Task: estimate the r²SCAN with half a core hole result for an O atom (neighbours Ga at 1.85 Å (which has 4 O), Zn at 2.04 Å (4 O), In at 2.07 Å (5 O); 1.38 Å from the defect) at an O vacancy (charge +2; the missing O was bonded to 2 In and 1 Ga; nearest metals Ga at 2.0 Å, In at 2.4 Å, In at 2.4 Å, Zn at 3.1 Å and Ga at 3.3 Å) in amorphous In-Ga-Zn-O (In:Ga:Zn = 2:1:2) (smeared by 1 eV, energy axis anchored to the peak position measured for ZnO) (remark: not checked against measurements; a learned potential made the glass).
Answer: peak cross-section of the O K-edge absorption (1st of 4 peaks) 0.87 Mb, peak cross-section of the O K-edge absorption (2nd of 4 peaks) 1.03 Mb, peak cross-section of the O K-edge absorption (3rd of 4 peaks) 0.61 Mb and peak cross-section of the O K-edge absorption (4th of 4 peaks) 0.72 Mb

Q: What does r²SCAN ΔSCF give for an added Ti atom (bonded to 4 O at 1.77 to 1.89 Å; 2.6 Å into the amorphous SiO2 from the electrode's outer plane) at Ti on Si's site (2.6 Å into the amorphous SiO2 from the electrode's outer plane) in a stack of Ru(0001)/amorphous SiO2/Ru(0001) with an excess of 1.1 O atoms nm⁻² (remark: atoms' shifts narrowly missed their lab check; one small model of the interface; a final state screened by an electron from the metal, up to 1 eV under the poorly screened one; the oxide's binding energies are probably too high)?
A: The core-level Ti 2p3/2 binding energy (from the Fermi level, calibrated to one measured line) is 456.30 eV.

Task: estimate the r²SCAN+rVV10 result for vacancy-compensated Mg-doped Pca2₁ Hf0.25Zr0.75O2, Mg on 6.25% of cation sites and vacancies on 3.12% of O sites (stress-free, one Zr23Hf7Mg2O62 SQS, monodomain, 1 = long axis, 3 = polarization direction with fluorite as the nonpolar reference) (remark: not checked against measurements).
Answer: elastic constant C44 73 GPa, elastic constant C55 75 GPa and elastic constant C66 101 GPa

Q: What does LAK on r²SCAN geometries give for Si3Ge (P-4m2) doped with carbon to 1.9×10²⁰ cm⁻³ (0.521% of the silicon sites) (ordered-alloy host, neutral dopant superlattice, 4 Si nearest neighbors, lattice fixed at the undoped r2SCAN value, -42m site, without SOC) (remark: not checked against measurements; another form is close in energy, and other methods may prefer it)?
A: The band velocity relative to the undoped band's (corrected for the array's band folding, conduction band, at the level that one electron per dopant would reach) is 1.01, the spectral weight kept by the unfolded band (conduction band, at the level that one electron per dopant would reach) is 99 %, the share of the band on C (conduction band, at the level that one electron per dopant would reach) is 0.1 % and the share of the band on the replaced atom before doping (conduction band, at the level that one electron per dopant would reach) is 0.3 %.

Task: estimate the DFT-r2SCAN result for the Li-Cl pair (Li_Zn–Cl_Se) in cubic zinc monoselenide (charge 0, C3v symmetry, local vibrational mode: the highest of 2, 2-fold degenerate).
Answer: harmonic wavenumber 371 cm-1, harmonic wavenumber (64-site cell, one k-point) 366 cm-1 and harmonic wavenumber (⁶Li in place of ⁷Li at the defect's Li) 398 cm-1

Q: What does PBEsol on rescaled r²SCAN geometries give for an isolated 0.21 nm thick (100) slab of ditungsten nitride (space group #141) (1 atom thick, at 300 K, current in the [010] direction) (remark: not checked against measurements)?
A: The ballistic conductance per width is 2.65 G₀/nm, the ballistic conductance per cross-sectional area is 0.961 ×10¹⁵ S/m², the ratio to the bulk's ballistic conductance per area is 1.05, the ratio to the bulk's conductivity (at the same constant relaxation time) is 0.696 and the share of the ballistic conductance in the better-conducting spin channel is 50 %.

Task: estimate the ωB97X-D3(BJ) result for the product complex of the gas-phase protolysis Rh(EtCp)(chd) + HBr → Rh(chd)Br + EtCpH (singlet; EtCpH: 1-ethylcyclopentadiene, chd: 1,3-cyclohexadiene).
Answer: entropy at 298 K and 1 bar relative to the separated reactants -160.0 J/(mol K) and total Hirshfeld charge on the first reactant's atoms 0.30 e

Q: What does DFT-HSE06 give for S on N's site with added H near the interface of Al2O3 on GaN(0001) (4.1 Å inside GaN from interface 1, Al2O3/GaN on the (0001) Ga face) (remark: one site in one model; its depth differs with its charge; not checked against measurements)?
A: The binding energy (positive if bound) relative to a free H atom (Fermi level at the VBM of GaN) is 3.58 eV and the binding energy (positive if bound) relative to a free H atom (Fermi level at mid-gap of GaN) is 1.97 eV.

Task: estimate the PBE0-D3(BJ)//ωB97X-D3(BJ) result for the gas-phase dissociative ionization e⁻ + SnMe(NMe2) → SnMe + NMe2⁺ (rearranged) + 2 e⁻ (remark: not checked against measurements).
Answer: thermochemical threshold energy at 0 K 8.50 eV

Task: estimate the LAK on r²SCAN geometries result for an In atom (bonded to 5 O; to 6 O without the defect; 3.73 Å from the defect) at an O vacancy (charge +2; the missing O was bonded to 2 In and 1 Ga; nearest metals Ga at 2.0 Å, In at 2.3 Å, In at 2.6 Å, Ga at 2.9 Å and Ga at 3.7 Å) in amorphous In-Ga-O with In:Ga = 2:1 (remark: such values missed their lab check, which had only other elements; a learned potential made the glass).
Answer: quadrupole coupling C_Q of ¹¹⁵In 284 MHz

Task: estimate the DD-PBE0 on HSE06 geometries result for the B-B pair (B_Si–B_C) in 3C-carborundum (space group #216) (3C polytype, charge +1, spin 1/2, about Cs symmetry, nucleus: C with 4 Si at 1.87 to 1.89 Å, 3.1 Å from the atom with the most spin, mean of 2 alike) (remark: probably depends on the cell's size).
Answer: isotropic ¹³C hyperfine coupling a 1.50 MHz, axial ¹³C hyperfine coupling b (A∥ = a + 2b) 2.51 MHz and net spin on the atom (in its Voronoi cell) 0.022 electrons

Task: estimate the RPBE result for one adsorbed Na atom on an Fe(100) substrate.
Answer: distance to the nearest Fe atom (at its lowest site) 3.18 Å, height above the clean surface's outermost atom (at its lowest site) 2.56 Å, Bader charge (at its lowest site) 0.70 e and magnitude of its Hirshfeld spin moment (at its lowest site) 0.06 μB

Q: What does RPBE give for a single W adatom on 3% biaxially tensile-strained Ta(110) (remark: not checked against measurements)?
A: The hopping diffusion barrier in the easiest direction is 0.882 eV.

Q: What does LDA on r²SCAN+rVV10 geometries give for a shorted capacitor of polar (Pca21) HfO2 (001) between Mo(110) electrodes (8 cation planes thick, bcc Mo strained to fit the film, abrupt single-domain model, polarization counted from cubic fluorite, with 1/2 N added for each outermost cation at its top interface) (remark: not checked against measurements; such voltages were far off in lab checks, mostly with the wrong sign)?
A: The built-in voltage (top electron barrier minus bottom, at zero displacement field) is -0.20 V.

Task: estimate the RPBE//rev-vdW-DF2 result for NH3* decomposition to NH2* + H* over Mo(110) in the presence of coadsorbed ethylcyclopentadienyl (EtCp) at 2.3 nm⁻² (slab cell with a surface area of 1.75 nm²).
Answer: reverse activation barrier from the separately adsorbed products 1.24 eV

Q: What does DD-PBE0 on HSE06 geometries give for vanadium (V, which isn't a vacancy) on La's site in hexagonal La2O3 (space group P-3m1) (charge +1, spin 1/2, about Cs symmetry, nucleus: V with 4 O at 1.77 to 1.86 Å, part of the defect and with the most spin) (remark: not checked against measurements)?
A: The quadrupole coupling eQVzz/h of ⁵¹V is 7.59 MHz.